DFT results

Q: What does DFT-r2SCAN give for Ni2Si (Pnma)?
A: The r.m.s. velocity on the Fermi surface is 3.97 10⁵ m/s, the ω_p,a is 4.47 eV, the plasma frequency along the b axis is 4.50 eV and the ω_p,c is 4.16 eV.

Task: estimate the DFT-r2SCAN result for UAl₃ (#194).
Answer: r.m.s. velocity on the Fermi surface 2.56 10⁵ m/s, ω_p,a 2.27 eV, plasma frequency along the b axis 2.27 eV and ω_p,c 2.93 eV

Task: estimate the DFT-r2SCAN result for FeCo₂Al₄ (#139).
Answer: r.m.s. velocity on the Fermi surface 4.60 10⁵ m/s, ω_p,a 3.19 eV, plasma frequency along the b axis 3.19 eV and ω_p,c 2.81 eV

Task: estimate the DFT-r2SCAN result for Heusler ScCu₂Al.
Answer: r.m.s. velocity on the Fermi surface 6.58 10⁵ m/s

Q: What does DFT-r2SCAN give for orthorhombic RhSi?
A: The r.m.s. velocity on the Fermi surface is 3.52 10⁵ m/s, the ω_p,a is 1.24 eV, the plasma frequency along the b axis is 3.45 eV and the ω_p,c is 2.32 eV.

Q: What does DFT-r2SCAN give for ZrMnNi₄ (#216)?
A: The r.m.s. velocity on the Fermi surface is 3.00 10⁵ m/s, the ω_p,a is 3.25 eV, the plasma frequency along the b axis is 3.25 eV and the ω_p,c is 3.25 eV.

Q: What does DFT-r2SCAN give for TiCoCu₂ (#59)?
A: The r.m.s. velocity on the Fermi surface is 2.95 10⁵ m/s, the ω_p,a is 2.60 eV, the plasma frequency along the b axis is 2.69 eV and the ω_p,c is 2.63 eV.

Q: What does DFT-r2SCAN give for WOsIr₂ (#63)?
A: The r.m.s. velocity on the Fermi surface is 5.17 10⁵ m/s, the ω_p,a is 4.39 eV, the plasma frequency along the b axis is 4.30 eV and the ω_p,c is 4.69 eV.

Q: What does DFT-r2SCAN give for CaCo₂Si₂ (#62)?
A: The r.m.s. velocity on the Fermi surface is 2.55 10⁵ m/s, the ω_p,a is 2.25 eV, the plasma frequency along the b axis is 3.66 eV and the ω_p,c is 1.87 eV.

Task: estimate the DFT-r2SCAN result for ScTaAl₂ (#139).
Answer: r.m.s. velocity on the Fermi surface 4.06 10⁵ m/s, ω_p,a 4.12 eV, plasma frequency along the b axis 4.12 eV and ω_p,c 3.86 eV

Q: What does DFT-r2SCAN give for Ni₃Si (#194)?
A: The r.m.s. velocity on the Fermi surface is 3.99 10⁵ m/s, the ω_p,a is 3.45 eV, the plasma frequency along the b axis is 3.45 eV and the ω_p,c is 5.73 eV.

Q: What does DFT-r2SCAN give for L12 ScIr₃ (#221)?
A: The r.m.s. velocity on the Fermi surface is 4.48 10⁵ m/s, the ω_p,a is 6.22 eV, the plasma frequency along the b axis is 6.22 eV and the ω_p,c is 6.22 eV.

Task: estimate the DFT-r2SCAN result for NiRu₃Al₄ (#123).
Answer: r.m.s. velocity on the Fermi surface 5.07 10⁵ m/s, ω_p,a 4.99 eV, plasma frequency along the b axis 4.99 eV and ω_p,c 4.97 eV

Q: What does DFT-r2SCAN give for TiTa₃Ni₁₂ (#123)?
A: The r.m.s. velocity on the Fermi surface is 4.35 10⁵ m/s, the ω_p,a is 4.10 eV, the plasma frequency along the b axis is 4.10 eV and the ω_p,c is 3.93 eV.

Task: estimate the DFT-r2SCAN result for Ta₃Mo₂Ni₄ (#139).
Answer: r.m.s. velocity on the Fermi surface 4.12 10⁵ m/s, ω_p,a 4.36 eV, plasma frequency along the b axis 4.36 eV and ω_p,c 2.30 eV

Q: What does DFT-r2SCAN give for Ta2IrAl3 (Cmcm)?
A: The r.m.s. velocity on the Fermi surface is 2.64 10⁵ m/s, the ω_p,a is 1.92 eV, the plasma frequency along the b axis is 1.98 eV and the ω_p,c is 2.34 eV.